[DFT (r2SCAN)] amorphous InGaZnO₄ quenched at 3 K/ps, O atom (bonded to 2 In and 1 Ga at 1.84 to 2.19 Å), defect-free, melt-quenched sample 4 (remark: such values missed their lab check; a learned potential made the glass): quadrupole coupling C_Q of ¹⁷O = 4.28 MHz, field-gradient asymmetry η = 0.38
[DFT (r2SCAN)] amorphous In-Ga-O with In:Ga = 1:2, O atom (bonded to 2 In and 2 Ga at 1.86 to 2.33 Å), defect-free, melt-quenched sample 1 (remark: such values missed their lab check; a learned potential made the glass): quadrupole coupling C_Q of ¹⁷O = 3.07 MHz, field-gradient asymmetry η = 0.59
[HSE06 on r2SCAN geometries] amorphous oxide with a metal composition of In:Ga:Zn = 2:1:3, O atom (bonded to 2 In and 1 Ga; 3.84 Å from the defect) at interstitial H (charge -1; as a hydroxyl; nearest metals Zn at 2.5 Å, Zn at 2.5 Å, Zn at 2.6 Å, In at 2.7 Å and In at 2.7 Å) (remark: such values missed their lab check; a learned potential made the glass; metals trap two of the electrons, and in HSE06 such forms are almost never as stable as charge +1; includes a lasting rearrangement of the glass; the sign means little, as η is near 1): quadrupole coupling C_Q of ¹⁷O = 4.91 MHz
[LAK on r2SCAN geometries] amorphous In-Ga-Zn oxide (In:Ga:Zn = 1:3:6), O atom (bonded to 1 In, 1 Ga and 2 Zn; 2.57 Å from the defect) at an O vacancy (charge 0; the missing O was bonded to 1 In, 2 Ga and 1 Zn; nearest metals Ga at 1.6 Å, Ga at 1.7 Å, Zn at 1.8 Å, In at 2.8 Å and Ga at 3.2 Å) (remark: such values missed their lab check; a learned potential made the glass): quadrupole coupling C_Q of ¹⁷O = -2.69 MHz